Computed values

We ran PBEsol on Na3As-type trisodium antimonide (-2% biaxial strain parallel to (0001)) and found that its conduction-band effective mass is 0.07 m_0.
We ran mBJ on alpha-sodium cobalt oxide (-0.5% biaxial strain parallel to (0001)) and found that its conduction-band effective mass is 1.85 m_0.
We ran PBE+D3(BJ) on alpha-calcium difluoride and found that its conduction-band effective mass is 0.56 m_0.
When rubidium azide (P4/mmm, #123) (external pressure of 8 GPa) is calculated with PBEsol, the conduction-band effective mass is 0.55 m_0.
When sphalerite (zinc monosulfide) (external pressure of 5 GPa) is calculated with PBEsol, the conduction-band effective mass is 0.18 m_0. In experiments on ZnS (zincblende, F-43m) at ambient pressure, the electron mass is 0.34 m_e (average mass at zone centre).
When CuAu-ordered GaAlN2 (P-4m2) is calculated with LAK, the conduction-band effective mass is 0.27 m_0.
We ran PBE on zinc telluride (+1% axial strain in the [111] direction) and found that its conduction-band effective mass is 0.09 m_0. Experiment gives unstrained ZnTe (cubic (Td), F-43m) an electron mass of 0.12 m_e (single crystal).
We ran r2SCAN on cubic boron monophosphide and found that its conduction-band effective mass is 0.30 m_0. Experimentally, it has an electron mass of 0.67 m_e (zincblende, 300 K).
When thallium monochloride (Fm-3m, #225) is calculated with PBE+SOC, the conduction-band effective mass is 0.35 m_0. Experiment gives TlCl (Pm-3m) an electron mass of 0.56 m_e (polaron mass, cyclotron resonance).
We ran PBEsol on As1 B2 Sb1 (R3m, #160) (+1.5% axial strain in the [0001] direction) and found that its conduction-band effective mass is 0.30 m_0.
We ran PBE on Al1 Ga2 P3 (P3m1, #156) (remark: doubtful) and found that its conduction-band effective mass is 0.39 m_0.
When O3-lithium cobalt dioxide (external pressure of 5 GPa) is calculated with LDA, the conduction-band effective mass is 1.58 m_0.
When Mg1 Se3 Zn2 (I-4m2, #119) is calculated with PBEsol, the conduction-band effective mass is 0.12 m_0.
When NaSbF6 (Fm-3m) is calculated with r2SCAN, the conduction-band effective mass is 0.89 m_0.
When Al1 N2 Y1 (P3m1, #156) is calculated with PBE, the conduction-band effective mass is 0.25 m_0.
When Ga1 N3 Sc2 (I4/mmm, #139) (-4.5% axial strain in the [001] direction) is calculated with PBE, the conduction-band effective mass is 0.27 m_0.
When ZrSiC2 (R3m) is calculated with PBE, the conduction-band effective mass is 0.50 m_0.
When zinc-blende CdTe (F-43m) (+2.4% biaxial strain in the (001) plane) is calculated with PBEsol, the conduction-band effective mass is 0.05 m_0. Experimentally, unstrained CdTe (F-43m) has an electron mass of 0.11 m_e (density-of-states).
We ran PBE on Hf1 Ni1 Si1 (F-43m, #216) and found that its conduction-band effective mass is 0.65 m_0.
When Al1 B1 N2 (R3m, #160) is calculated with LDA, the conduction-band effective mass is 0.42 m_0.
When ordered Mg<sub>0.75</sub>Zn<sub>0.25</sub>O (Pm-3m, #221) (-2% biaxial strain parallel to (001)) is calculated with PBEsol, the conduction-band effective mass is 0.29 m_0.
We ran PBE+D3(BJ) on rock salt magnesium monosulfide (Fm-3m, #225) (+1% biaxial strain parallel to (001)) and found that its conduction-band effective mass is 0.34 m_0.
We ran PBEsol on cubic cesium strontium chloride (Pm-3m, #221) and found that its conduction-band effective mass is 0.41 m_0.
When copper monobromide (P6<sub>3</sub>mc, #186) (constrained to the CuCl lattice) is calculated with PBEsol, the conduction-band effective mass is 0.14 m_0. Experimentally, unstrained CuBr (zinc blende, F-43m) has an electron mass of 0.21 m_e.